Calculated properties

r2SCAN run on nickel palladium silicide NiPd2Si3 [P2_1/c, No. 14] finished: density = 7.12 g/cc, energy relative to competing phases = 45 meV per atom, cohesion energy = 4.95 eV/atom, density of states at the Fermi energy = 0.26 per eV per atom
the study of doping limits (r²SCAN, against HSE06's band edges) run on potassium tantalum oxide KTaO3 [Pm-3m, No. 221] finished: p-type Fermi level limit above E_v = 0.91 eV, n-type pinning energy below the CBM = -1.26 eV
r²SCAN+rVV10 run on cesium copper tantalum selenide Cs2CuTaSe4 [Fddd, No. 70] finished: formation enthalpy = -1.16 eV/atom
r²SCAN+rVV10 run on KNaGa2Ti4O12 [C2/c, No. 15] finished: magnetic moment per atom = 0.00 μB/atom
r²SCAN+rVV10 run on Ge4Se3S [P-1, No. 2], (001) facet finished: surface energy per unit area = 0.25 J m-2
r2SCAN run on Re-Pt compound RePt2 [P-3m1, No. 164] finished: shear modulus G = 111 GPa, Young's modulus = 298 GPa
r²SCAN+rVV10 run on K2SeS4 [P212121], (001) surface finished: electron affinity (semilocal DFT) = 2.69 eV, E_vac − E_VBM (semilocal DFT) = 4.38 eV
r2SCAN run on Ba18Y11RhMo6O54 [P-1, No. 2] finished: density = 6.07 g/cc, energy relative to competing phases = 6 meV per atom, cohesion energy = 6.16 eV/atom
r2SCAN run on TaMnSb [F-43m], (210) surface finished: WF = 3.83 eV
r2SCAN run on HfTi2SnC2Sb [P2_1/m, No. 11] finished: magnetic moment per atom = 0.00 μB/atom
r²SCAN+U+rVV10 run on manganese aluminum iodide MnAlI3 [R-3, No. 148] finished: density = 4.29 g/cc, energy relative to competing phases = 299 meV per atom
DD-r²SCANH with spin-orbit coupling run on SnAs2O7 [C2, No. 5] finished: minimum direct energy gap less the fundamental gap with the dielectric-dependent hybrid DD-r²SCANH = 0.00 eV
r2SCAN run on calcium vanadium oxide CaV2O6 [C2/m, No. 12] finished: density = 3.10 g/cc, energy relative to competing phases = -11 meV per atom, cohesion energy = 5.98 eV/atom
r²SCAN+U run on Ti22Ta2O49 [Pmm2] finished: shear modulus G = 59 GPa, Young's modulus = 162 GPa
r2SCAN run on Rh-In compound RhIn2 [Fddd, No. 70] finished: density = 9.30 g/cc, energy relative to competing phases = 24 meV per atom, cohesion energy = 3.83 eV/atom, density of states at the Fermi energy = 0.48 per eV per atom
r2SCAN run on SrZr2ON2 [P-3m1] finished: average volume per atom = 13.7 Å³/atom